First-principles data

r²SCAN gives NbP in Cmcm a formation energy of -0.8 eV/atom. SCAN predicts that hexagonal InGaO₃ in P6₃/mmc, #194 (uniaxial [0001] strain of +1.6%, laterally clamped) has a calculated smallest direct gap of 2.178 eV. In the lab, unstrained InGaO3 (β-Ga2O3 type, C2/m) shows a band gap of 3.3 eV (approximate).